Simulation summary

crystal; symmetry; case; method; remark; result
Sc4In3N7; R-3m; +2% biaxial strain in the (0001) plane, other dimensions held; DFT-PBE; -; "average nearest-neighbor distance ⟨dNN⟩ 2.311 Å; shortest In–X distance (X in the first shell) 2.360 Å; maximum first-shell bond length around indium 2.367 Å"
Ge3Si2C3; Pm; (100) in-plane biaxial strain of +2.4%, no out-of-plane cell relaxation; DFT-PBEsol; -; "average nearest-neighbor distance ⟨dNN⟩ 1.880 Å; shortest C–X distance (X in the first shell) 1.559 Å; maximum first-shell bond length around carbon 2.075 Å"
GeSSe; -; free-standing 2D crystal; DFT-PBEsol; -; "average nearest-neighbor distance ⟨dNN⟩ 2.464 Å; vertical height h between the lowest and highest atoms 2.904 Å; a-axis lattice constant 3.479 Å; mean distance d_avg of the 6 nearest atoms from the Ge site 2.479 Å"
TaSi3C4; Pm; constrained to the GeSi3C4 lattice; DFT-PBEsol; -; "average nearest-neighbor distance ⟨dNN⟩ 1.806 Å; mean distance d_avg of the 2 nearest atoms from the Ta site 2.099 Å"
Pt7NiGe3Si5; Pm; +2.4% biaxial strain in the (001) plane, other dimensions held; DFT-PBEsol; -; "average nearest-neighbor distance ⟨dNN⟩ 2.432 Å; shortest Pt–X distance (X in the first shell) 2.405 Å; maximum first-shell bond length around platinum 3.088 Å"
CoFePBr; -; free-standing 2D crystal, constrained to the MnFePBr lattice; DFT-PBEsol; doubtful; average nearest-neighbor distance ⟨dNN⟩ 2.282 Å
Cs2HgTe2; Pbam; constrained to the Cs2HgSe2 lattice; DFT-PBEsol; -; "average nearest-neighbor distance ⟨dNN⟩ 3.013 Å; average first-shell bond length around the Te site 2.595 Å"
layered perovskite Sr2RuO4; I4/mmm; +0.75% shear strain between [100] and [001]; DFT-PBE; -; "average nearest-neighbor distance ⟨dNN⟩ 2.132 Å; shortest Ru–X distance (X in the first shell) 1.942 Å; maximum first-shell bond length around ruthenium 2.096 Å"
CsO3Cl; R3m; constrained to the RbO3Cl lattice; DFT-r2SCAN; -; "average nearest-neighbor distance ⟨dNN⟩ 1.813 Å; mean distance d_avg of the 9 nearest atoms from the Cs site 3.097 Å"
GaAlO3; Cc; constrained to the InAlO3 lattice; DFT-PBE; -; "average nearest-neighbor distance ⟨dNN⟩ 1.864 Å; mean distance d_avg of the 5 nearest atoms from the Ga site 2.042 Å"
Fe5Co2Ni3; P2/m; under uniaxial strain of +2% in the [010] direction, other dimensions fixed; DFT-PBEsol; -; "average nearest-neighbor distance ⟨dNN⟩ 2.477 Å; shortest Co–X distance (X in the first shell) 2.478 Å; maximum first-shell bond length around cobalt 2.531 Å"
In3AlP2Sb2; R3m; under uniaxial strain of +1% in the [11-20] direction, other dimensions fixed; DFT-PBEsol; -; "average nearest-neighbor distance ⟨dNN⟩ 2.614 Å; shortest Sb–X distance (X in the first shell) 2.674 Å; maximum first-shell bond length around antimony 2.792 Å"